Within PBEsol on HSE06 geometries, Fe on Hf's site in HfZrO4 (Pc) (polar orthorhombic phase, Hf and Zr in alternate (001) planes, charge -1, spin 5/2, about C1 symmetry, nucleus: Zr with 7 O at 2.02 to 2.29 Å, 3.59 Å from the atom with the most spin) (remark: hardly checked against measurements for such a metal; the isotropic part is numerically unsure by about 3 MHz; the isotropic part lacks core polarization) is found to have an isotropic hyperfine parameter a for zirconium-91 of -1.82 MHz.
A pair made of a native oxygen interstitial and hydrogen in an interstitial position (O_i–H_i) in monoclinic ZrO2 (P21/c) (charge 0, spin 1/2, about C1 symmetry, nucleus: Zr with 8 O at 2.06 to 2.31 Å, 2.2 Å from the atom with the most spin) was studied in PBEsol on HSE06 geometries (remark: this charge is never the stable one; the isotropic part is numerically unsure by about 3 MHz; the isotropic part lacks core polarization), where its isotropic hyperfine parameter a for zirconium-91 equals 11.3 MHz.